Calculated properties

| compound | system | method | remark | ground-state q_Bader(Zr) [e] | Zr Bader charge (core-hole state, incl. hole charge) [e] |
|---|---|---|---|---|---|
| (-111)-oriented monoclinic ZrO₂ after surface hydroxylation (4.5 × 10¹⁴ OH/cm² in bridging sites) | surface Zr atom (bonded to 6 O, and to O of the adsorbate; 1.8 Å below the adsorbate-free surface's top heavy atom) beside reacted acetylacetone (enol) (split into C5H7O2 (on Zr) and H (on O)), coverage 0.75 per nm² | r2SCAN on r2SCAN+rVV10 geometries | other products may be lower | 2.65 | 2.69 |